DFT results

Crystal & Symmetry & Case & Method & Remark & Result \\
\hline
Ag3BiS4 & C2/m & - & MACE-MPA-0 (machine-learned potential) & doubtful: the cell is unstable against strain in DFT & B0 53 GPa \\
KLiPdCl6 & P312 & -1.6% (11-20) biaxial strain & GGA-PBEsol & without LO-TO splitting & highest-frequency Γ mode without LO–TO splitting 352 1/cm \\
TiSn & I4/mmm & - & HISS & - & calculated band gap Eg 0.00 eV \\
ScGaZnO4 & R3m & +1.5% biaxial strain in the (0001) plane & HSE & - & calculated lowest direct bandgap 4.246 eV \\
CdScAsSe & R3m & - & PET-OMat-S (machine-learned potential) & - & cell volume per atom 29.3 Å3/atom \\
KLi2As & R3m & - & PET-OMat-S (machine-learned potential) & - & stiffness matrix element C44 2.39 GPa; ν_VRH 0.255 \\
In4N2PAs & I-4 & -1.5% biaxial strain in the (001) plane & r²SCAN & - & cell volume per atom 20.3 Å3/atom \\
CsScS2 & P6_3/mmc & under 3 GPa pressure & r²SCAN & - & lowest Γ-point phonon frequency excluding acoustic modes (imaginary reported as negative) 54.16 1/cm; average ε∞ 5.488; n_avg (long-wavelength limit, mean over directions) 2.343; double refraction (ne − no) -0.186 \\
Ga3AlPAs3 & Pmm2 & ε_[010] = -0.75%, uniaxial & HSE & - & calculated band gap Eg 1.91 eV \\
Fe3Si & Fm-3m & ε = -2.4% along [001], all other strain components zero & HISS & doubtful & lowest Γ-point phonon frequency excluding acoustic modes (imaginary reported as negative) 194.1 1/cm \\
Ni2CuAl & I4/mmm & +0.5% (001) biaxial strain & rev-vdW-DF2 & - & cell volume per atom 11.5 Å3/atom \\
PdNiSn4 & P4/mmm & - & HISS+SOC & - & calculated band gap Eg 0.00 eV \\